formula & space group & method & bulk elastic modulus [GPa] \\
\hline
orthorhombic HfAg$_2$Rb$_2$S$_4$ & C222 & r2SCAN+rVV10 & 29 \\
monoclinic Hg$_8$Mg$_7$PbO$_{16}$ & C2/m & DFT (PBEsol) & 95 \\
tetragonal RhTcHf$_2$ & P4/mmm & r2SCAN meta-GGA & 196 \\
triclinic Ni$_7$ZnBa$_8$F$_{32}$ & P1 & r2SCAN+U & 63 \\